Calculated properties

Q: What does r²SCAN+rVV10 give for monoclinic Na$_3$GeSe$_3$ [P2$_1$/c]?
A: The volume per atom is 25 Å^3/atom.

Q: What does r2SCAN meta-GGA give for FeV4S8 [P63/mmc]?
A: The volume per atom is 17 Å^3/atom.